[DD-r²SCANH with spin-orbit coupling] double perovskite Ca₃TeO₆: energy by which the lowest direct gap exceeds the band gap with the DD-r2SCANH functional = 0.30 eV
[DFT-r2SCAN] CoAlO₃ [R3c, No. 161]: incompressibility = 265 GPa
[DFT-HSE06] TaOCl₂ [C2/m, No. 12]: calculated bandgap energy = 1.82 eV
[DFT-r2SCAN] La₃HfSb₅ [P6₃/mcm, No. 193]: E_f = -1.20 eV atom⁻¹